Calculated properties

formula & space group & system & method & result \\
\hline
Bi1 Br1 Cd1 S2 & C2/m, #12 & Fe substitutional on Cd, at (0, 0, 0), Wyckoff 2a & r2SCAN with HSE06 band edges & free-to-bound emission linewidth at room temperature (electron capture in charge state +1) 0.34 eV \\
sillimanite (Al₂SiO₅) & - & F substitutional on O, 4c position, (x, y, z) = (0.0, 0.25, 0.52) & r2SCAN with HSE06 band edges & 300 K emission peak width (FWHM) for capture of a VBM hole by the -1 charge state 0.87 eV \\